Simulation summary

According to DFT-HSE06, Cr8V3O18 (space group P1) has a cell volume per atom of 10 Å^3/atom.

According to DFT-r2SCAN, a (0001)-oriented surface of LuLaSi2Se6 (space group R3) has a specific surface energy of 0.0 J m⁻².